Formula & Symmetry & System & Theory & Remark & Result \\
\hline
AuAg14Bi & Amm2 & - & r2SCAN-L & - & density of electronic states g(E) within roughly 0.4 eV on either side of the Fermi level 0.296 states/eV per atom \\
Heusler NbCo2Al & Fm-3m & Sb substituting for Nb, 1 in 8 & r²SCAN & - & cell length a 5.938 Å; mean dopant-site bond length (CN = 8) 2.579 Å; change in average atomic volume 0.419 % \\
BaB2SnO6 & R-3 & V substituting for Sn, 1 in 4 & HSEsol & doubtful & calculated maximum gap around the Fermi energy 2.973 eV \\
NaLiN6 & P2/m & - & BLYP+D3 & doubtful: it includes the strain energy of another functional's geometry & mixing enthalpy with respect to C2/m LiN$_{3}$ and C2/m NaN$_{3}$ 11.35 meV atom⁻¹ \\
orthorhombic BaTiO$_{3}$ & C222$_{1}$, #20 & cesium dopant on a barium site (site 1 of 2), on 1 of 6 sublattice sites & r2SCAN+rVV10 & - & net spin magnetisation per cell 1 μB; maximum site-projected spin moment 0.690 μB \\
tetragonal Ti$_{3}$MnPd$_{4}$ & P4/mmm, #123 & - & PBEsol & without LO-TO splitting & highest phonon wavenumber at q = 0 (without LO–TO splitting) 331 cm⁻¹ \\
tetragonal Zr$_{4}$GaSb & P4/mcc, #124 & mercury dopant on a gallium site, on 1 of 4 sublattice sites & AM05 & - & density of electronic states g(E) within roughly 0.4 eV on either side of the Fermi level 0.755 states/eV per atom \\
SrTaIr & P4/nmm & (100) surface, 9.0 Å film & vdW-DF2 & doubtful: it includes the strain energy of another functional's geometry & surface energy 1.30 J m⁻² \\
Cd4S3Se & C2/m & (010) surface, 9.6 Å film & PBEsol & - & vacuum work function 4.97 eV \\
Ru3CuAl4 & P4/mmm & neutral Ru vacancy (site 3 of 3), 32-atom cell, from the pure elements & PBEsol & - & formation energy 1.39 eV \\
monoclinic Ca$_{2}$Pd$_{2}$Bi & C2/c, #15 & (010) surface, 8.5 Å thin film & vdW-DF & doubtful: it includes the strain energy of another functional's geometry & surface energy 0.74 J m⁻² \\
Y5RuAg4 & P4/mmm & (110) surface, 9.9 Å film & PBEsol & - & density of electronic states g(E) within roughly 0.2 eV on either side of the Fermi level 0.854 states/eV per atom \\
trigonal TiMo$_{3}$N$_{4}$ & P3m1, #156 & - & MS-B86bl & - & density of electronic states g(E) within roughly 0.4 eV on either side of the Fermi level 0.396 states/eV per atom \\
trigonal Mo$_{2}$SSe$_{3}$ & P3m1, #156 & neutral selenium antisite on the sulfur site, vs. pure elements, 24 atoms/cell & LDA & doubtful: it includes the strain energy of another functional's geometry & formation energy 0.52 eV \\
tetragonal Fr$_{2}$AgAuCl$_{6}$ & I4/mmm, #139 & (100) surface, 7.2 Å thin film & HSE06 & - & valence band maximum below the vacuum level 7.14 eV \\
rhombohedral Hf$_{2}$ZrN$_{2}$ & R3m, #160 & - & HSE12s & - & calculated energy band gap 0.00 eV \\